compound  system  theory  remark  result
P-4m2 phase of Si3Ge with thallium substituted for 3.12% of its germanium atoms (3.8×10²⁰ dopants per cm³)  ordered alloy, periodic array of neutral dopants, at the undoped r2SCAN lattice, no spin-orbit coupling  LAK on r²SCAN geometries  not checked against measurements  shift of the valence band edge on doping (aligned at the host's cores) 0.186 eV; spectral weight kept by the valence band edge 73 %; share of the valence band edge on Tl 9.4 %; shift of the conduction band edge on doping (aligned at the host's cores) 0.015 eV; spectral weight kept by the conduction band edge 99 %; share of the conduction band edge on Tl 1.3 %
wurtzite CdSe (P63mc) with Ga on 6.25% of the Cd sites (1.1×10²¹ cm⁻³)  periodic array of neutral dopants, at the undoped r2SCAN+rVV10 lattice, no spin-orbit coupling  TASK on r²SCAN geometries  not checked against measurements; its carriers are neither clearly free nor bound  shift of the valence band edge on doping (aligned at the host's cores) -0.058 eV; spectral weight kept by the valence band edge 94 %; share of the valence band edge on Ga 0.2 %
Ge (Fd-3m) with Mg on 3.12% of the Ge sites (1.4×10²¹ cm⁻³)  periodic array of neutral dopants, at the undoped r2SCAN lattice, no spin-orbit coupling, conduction band edge taken at L  LAK on r²SCAN geometries  not checked against measurements  shift of the valence band edge on doping (aligned at the host's cores) 0.351 eV; spectral weight kept by the valence band edge 82 %; share of the valence band edge on Mg 2.1 %; shift of the conduction band edge on doping (aligned at the host's cores) 0.136 eV; spectral weight kept by the conduction band edge 82 %; share of the conduction band edge on Mg 0.2 %
AlSb (space group F-43m) doped with Ge to 1.1×10²¹ cm⁻³ (6.25% substitution of Al)  periodic array of neutral dopants, at the undoped r2SCAN+rVV10 lattice, no spin-orbit coupling  LAK on r²SCAN geometries  not checked against measurements  shift of the valence band edge on doping (aligned at the host's cores) -0.033 eV; spectral weight kept by the valence band edge 99 %; share of the valence band edge on Ge 1.3 %; spin splitting of the valence band edge (minority minus majority) 0.025 eV
InSb:S (F-43m, N_S = 9.0×10²⁰ cm⁻³, 6.25% of Sb sites)  periodic array of neutral dopants, at the undoped r2SCAN+rVV10 lattice, no spin-orbit coupling  LAK on r²SCAN geometries  not checked against measurements  shift of the valence band edge on doping (aligned at the host's cores) -0.134 eV; spectral weight kept by the valence band edge 91 %; share of the valence band edge on S 1.6 %; shift of the conduction band edge on doping (aligned at the host's cores) -0.364 eV; spectral weight kept by the conduction band edge 88 %; share of the conduction band edge on S 3.1 %
substitutionally H-doped MgZnO2 (Pmc21, 6.25% of O sites, 2.6×10²¹ cm⁻³)  ordered alloy, periodic array of neutral dopants, site beside 2 Mg and 2 Zn, at the undoped r2SCAN lattice, site symmetry m, no spin-orbit coupling  TASK on r²SCAN geometries  not checked against measurements; another form is close in energy, and other methods may prefer it  shift of the valence band edge on doping (aligned at the host's cores) -0.145 eV; spectral weight kept by the valence band edge 80 %; share of the valence band edge on H 0.0 %; shift of the conduction band edge on doping (aligned at the host's cores) 0.237 eV; spectral weight kept by the conduction band edge 92 %; share of the conduction band edge on H 5.0 %
AlAs (space group F-43m) doped with Zn to 1.4×10²¹ cm⁻³ (6.25% substitution of Al)  periodic array of neutral dopants, at the undoped r2SCAN lattice, no spin-orbit coupling  r2SCAN  not checked against measurements  shift of the valence band edge on doping (aligned at the host's cores) 0.171 eV; spectral weight kept by the valence band edge 92 %; share of the valence band edge on Zn 4.5 %; shift of the conduction band edge on doping (aligned at the host's cores) 0.121 eV; spectral weight kept by the conduction band edge 99 %; share of the conduction band edge on Zn 2.7 %
InAs:Y (F-43m, N_Y = 5.6×10²⁰ cm⁻³, 3.12% of In sites)  periodic array of neutral dopants, at the undoped r2SCAN+rVV10 lattice, no spin-orbit coupling  TASK on r²SCAN geometries  not checked against measurements  shift of the valence band edge on doping (aligned at the host's cores) -0.065 eV; spectral weight kept by the valence band edge 97 %; share of the valence band edge on Y 2.0 %; shift of the conduction band edge on doping (aligned at the host's cores) 0.093 eV; spectral weight kept by the conduction band edge 93 %; share of the conduction band edge on Y 0.4 %
2H-MoTe2 (P63/mmc) with a substitutional Sb_Te density of 2.6×10²⁰ cm⁻³ (1% of the Te sublattice)  bulk layered crystal, periodic array of neutral dopants, at the undoped r2SCAN+rVV10 lattice, no spin-orbit coupling  LAK on r²SCAN+rVV10 geometries  not checked against measurements  shift of the valence band edge on doping (aligned at the host's cores) 0.040 eV; spectral weight kept by the valence band edge 92 %; share of the valence band edge on Sb 3.3 %; spin splitting of the valence band edge (minority minus majority) 0.013 eV; shift of the conduction band edge on doping (aligned at the host's cores) 0.011 eV; spectral weight kept by the conduction band edge 99 %
monoclinic Ga2O3 (β phase, C2/m) with a substitutional Lu density of 6.3×10²⁰/cm³ (1.67% of the Ga lattice sites)  periodic array of neutral dopants, site beside 6 O, at the undoped r2SCAN lattice, no spin-orbit coupling  r2SCAN  not checked against measurements  shift of the valence band edge on doping (aligned at the host's cores) -0.008 eV; spectral weight kept by the valence band edge 99 %; share of the valence band edge on Lu 0.1 %; shift of the conduction band edge on doping (aligned at the host's cores) 0.056 eV; spectral weight kept by the conduction band edge 98 %; share of the conduction band edge on Lu 0.5 %
P-4m2 phase of GaAlAs2 with carbon substituted for 3.12% of its gallium atoms (3.4×10²⁰ dopants per cm³)  ordered alloy, periodic array of neutral dopants, at the undoped r2SCAN lattice, no spin-orbit coupling  TASK on r²SCAN geometries  not checked against measurements  shift of the valence band edge on doping (aligned at the host's cores) 0.003 eV; spectral weight kept by the valence band edge 98 %; share of the valence band edge on C 0.2 %; spin splitting of the valence band edge (minority minus majority) 0.004 eV
substitutionally Zr-doped MgZnO2 (Pmc21, 6.25% of Mg sites, 1.3×10²¹ cm⁻³)  ordered alloy, periodic array of neutral dopants, at the undoped r2SCAN lattice, no spin-orbit coupling  r2SCAN  not checked against measurements  shift of the valence band edge on doping (aligned at the host's cores) -0.078 eV; spectral weight kept by the valence band edge 89 %; share of the valence band edge on Zr 0.1 %; shift of the conduction band edge on doping (aligned at the host's cores) -0.128 eV; spectral weight kept by the conduction band edge 98 %; share of the conduction band edge on Zr 1.6 %
BAs (space group F-43m) doped with S to 1.1×10²¹ cm⁻³ (3.12% substitution of As)  periodic array of neutral dopants, at the undoped r2SCAN lattice, no spin-orbit coupling  LAK on r²SCAN geometries  not checked against measurements  shift of the valence band edge on doping (aligned at the host's cores) -0.085 eV; spectral weight kept by the valence band edge 98 %; share of the valence band edge on S 1.1 %; shift of the conduction band edge on doping (aligned at the host's cores) -0.114 eV; spectral weight kept by the conduction band edge 95 %; share of the conduction band edge on S 6.5 %
GaSb (space group F-43m) doped with Te to 1.1×10²¹ cm⁻³ (6.25% substitution of Sb)  periodic array of neutral dopants, at the undoped r2SCAN+rVV10 lattice, no spin-orbit coupling  HSE06 on r²SCAN geometries  not checked against measurements  shift of the valence band edge on doping (aligned at the host's cores) -0.111 eV; spectral weight kept by the valence band edge 98 %; share of the valence band edge on Te 3.4 %; shift of the conduction band edge on doping (aligned at the host's cores) -0.157 eV; spectral weight kept by the conduction band edge 97 %; share of the conduction band edge on Te 3.3 %
InAs:Al (F-43m, N_Al = 2.8×10²⁰ cm⁻³, 1.56% of In sites)  periodic array of neutral dopants, at the undoped r2SCAN+rVV10 lattice, no spin-orbit coupling  r2SCAN  not checked against measurements  shift of the valence band edge on doping (aligned at the host's cores) -0.010 eV; spectral weight kept by the valence band edge 99 %; share of the valence band edge on Al 0.1 %; shift of the conduction band edge on doping (aligned at the host's cores) 0.005 eV; spectral weight kept by the conduction band edge 100 %; share of the conduction band edge on Al 0.5 %
GaAs:Hg (F-43m, N_Hg = 3.4×10²⁰ cm⁻³, 1.56% of Ga sites)  periodic array of neutral dopants, at the undoped r2SCAN lattice, no spin-orbit coupling  TASK on r²SCAN geometries  not checked against measurements  shift of the valence band edge on doping (aligned at the host's cores) 0.117 eV; spectral weight kept by the valence band edge 84 %; share of the valence band edge on Hg 4.5 %; shift of the conduction band edge on doping (aligned at the host's cores) 0.019 eV; spectral weight kept by the conduction band edge 98 %; share of the conduction band edge on Hg 0.2 %